First-principles data

the vanadium tin selenide VSn2Se6 (P-3m1) (applied [1-100]–[0001] shear of +3.38%) was studied in PBE+D3(BJ), where its density of states within about 0.2 eV of the Fermi energy equals 0.366 states/eV per atom, its spin polarization near EF equals 68.99 %, its maximum spin magnetic moment on a single atom equals 1.452 μ_B, its E(ε) − E(0) equals 0.928 meV atom⁻¹ and its σ_shear equals 0.357 GPa.
the vanadium molybdenum carbide VMoC2 (P4/mmm) was studied in PET-MAD-S 1.6 (machine-learned potential), where its incompressibility equals 272 GPa.
Within r2SCAN+D3(BJ), Mg2GeSnO6 (Cc) (+1.5% biaxial strain in the (100) plane) is found to have an electron band mass of 0.39 mₑ.
the scandium indium nitride Sc2InN3 (C2/m) (applied [010]–[001] shear of +1.8%) was studied in PET-OMat-S (machine-learned potential), where its E(ε) − E(0) equals 1.439 meV atom⁻¹ and its σ_shear equals 2.088 GPa.
ordered Hg0.375Zn0.625Se (Pm) (-1% biaxial strain parallel to (001)) was studied in PET-MAD-S 1.6 (machine-learned potential), where its E(ε) − E(0) equals 1.517 meV atom⁻¹ and its average in-plane stress (tensile positive) equals -0.972 GPa.
Within PBE, the barium hafnium indium silicide BaHfInSi2 (Cmmm) (pressure: 1.5 GPa) is found to have a density of states within about 0.2 eV of the Fermi energy of 0.392 states/eV per atom.
Within PBEsol, the scandium gallium aluminum nitride ScGa4Al3N8 (Pm) (uniaxial ε_[100] = -3%, ε⊥ = 0) is found to have a calculated electronic band gap of 2.73 eV.
Within PBE0@PBE, the cadmium gallium tin oxide Cd3Ga2SnO8 (Cm) (+2% biaxial strain parallel to (100)) is found to have a calculated electronic band gap of 2.53 eV.